First-principles data

* quartz (silica) (P3221, #154), F–vacancy complex (FO–VSi), charge -2, C1 symmetry, local vibrational mode: the only one, mainly a stretch of Si-F, in a phonon gap: r²SCAN fractional contribution of the defect's fluorine atom to the kinetic energy of the mode 0.49, fractional contribution to the mode kinetic energy from a Si neighbour 1.57 Å away from the F of the defect 0.41, tilt of the defect F atom's oscillation direction away from the c-axis 69 deg
* atomic Si coadsorbed with 7.1 preadsorbed SiCl per nm² on Mo(110), surface cell area 1.12 nm²: rev-vdW-DF2 q_ads (Bader) -0.07 e, work-function difference between the surface with and without the adsorbate -0.04 eV, highest harmonic wavenumber of the adsorbate 279 1/cm
* Ca-doped polar orthorhombic Hf0.5Zr0.5O2 (Pca2₁) with Ca on 6.25% of cation sites and charge-compensating vacancies on 3.12% of O sites, fully relaxed, single Hf15Zr15Ca2O62 SQS: HSE06 (remark: not checked against measurements) bulk modulus (Voigt–Reuss–Hill average) 203 GPa, G_H 99 GPa
* amorphous In-Zn oxide (In:Zn = 1:1), Zn atom (bonded to 4 O at 1.98 to 2.00 Å), defect-free, quenched sample 4: r²SCAN (remark: such values missed their lab check; a learned potential made the glass) nuclear quadrupole coupling constant C_Q of ⁶⁷Zn -10.5 MHz, asymmetry parameter η of the electric field gradient tensor 0.79
* interstitial boron at the Σ3 (112)[1-10] symmetric tilt GB in RhAl (CsCl structure type), one impurity atom per 0.87 nm²: r²SCAN (remark: not checked against measurements) ΔW_sep per solute atom (Rice-Wang), solute at the most stable site of either fracture surface, negative for embrittlement -1.67 eV, change in work of separation per unit area (solute at its most stable site on either fracture surface) -0.31 J/m², E_seg^FS (interstitial in bulk RhAl → lowest-energy site on either fracture surface, negative = bound) -4.02 eV
* rutile TiO2 with 1 Zr for Ti in 16 formula units, stress-free, space group Fmmm, the ideal rutile cell's axes a ≤ b: LDA (remark: not checked against measurements) unit-cell edge length a 4.567 angstrom, b lattice parameter 4.567 angstrom, length of lattice vector c 2.940 angstrom, unit-cell volume per formula unit (V/Z) 30.67 Å³, maximum deviation of the cell angles from 90° 0.1 deg
* amorphous 2:3:1 indium-gallium-zinc oxide, Ga atom (bonded to 4 O at 1.89 Å), sample 1, generated by quenching, no defect introduced: LAK on r2SCAN geometries (remark: such values missed their lab check; a learned potential made the glass) ⁷¹Ga QCC (C_Q) -20.9 MHz
* Al3Sc, open step along [11-2] on the (111) surface, L12 structure, unreconstructed, one layer high, from the vicinal (132) surface with terraces 5.8 Å wide, second lowest-energy edge termination in PBEsol at midway chemical potentials, whose least coordinated atom is Al with 6 neighbours, with 0.33 fewer Sc atoms per period than the crystal and its terraces would have, for the Sc atom with 10 neighbours within 3.46 Å: PBEsol atomic shift from the bulk-truncated position perpendicular to the vicinal plane (positive toward the vacuum) 0.03 angstrom, average bond length change relative to bulk 0.3 %, centre of gravity of the occupied d states referenced to the Fermi energy -1.49 eV